At the r2SCAN molecular dynamics level, the recoil ejection of MoN from the surface of (110)-oriented molybdenum with 7.2 × 10¹⁴ nitrogen atoms/cm² added to its bare surface (MoN incl. shared ligands, outward surface-normal recoil of 16.71 eV (one trajectory), 10 Mo-Mo, 1 Mo-N, 2 N-Mo surface bonds, Mo 1.01 Å below the top atom, 0.84 nm² cell, 0 K, fragment: kicked atoms plus attached ligands, detached ones removed) shows a local magnetic moment of the ejected fragment (atomic spheres) at 9.68 fs of 0.00 μ_B, a local magnetic moment of the ejected fragment (atomic spheres) at 20.18 fs of 0.00 μ_B, a local magnetic moment of the ejected fragment (atomic spheres) at 31.38 fs of 1.33 μ_B, a local magnetic moment of the ejected fragment (atomic spheres) at 45.46 fs of 2.50 μ_B, a local magnetic moment of the ejected fragment (atomic spheres) at 60.74 fs of 3.94 μ_B and a local magnetic moment of the ejected fragment (atomic spheres) at 76.95 fs of 4.10 μ_B.
According to r2SCAN molecular dynamics, the recoil ejection of AlF from the surface of α-Al2O3(0001) (initially bare) modified by replacing O with 2 F, 7.3 nm⁻² (Al at z_top − 1.30 Å (z_top = highest atom), AlF kicked as one unit along the outward normal with its shared ligands, bonded to the surface via 2 Al-O, 3 Al-F and 1 F-Al, A = 1.37 nm², T = 0 K, 8.921 eV recoil, single trajectory, fragment = kicked atoms + ligands that went with them − any that came off) (remark: may be off, as the trajectory didn't conserve energy well) has a local magnetic moment of the ejected fragment (atomic spheres) at 8.88 fs of 0.00 μ_B, a local magnetic moment of the ejected fragment (atomic spheres) at 19.06 fs of 0.00 μ_B, a local magnetic moment of the ejected fragment (atomic spheres) at 31.86 fs of 0.00 μ_B, a local magnetic moment of the ejected fragment (atomic spheres) at 47.88 fs of 0.00 μ_B, a local magnetic moment of the ejected fragment (atomic spheres) at 64.65 fs of 0.00 μ_B and a local magnetic moment of the ejected fragment (atomic spheres) at 84.25 fs of 0.00 μ_B.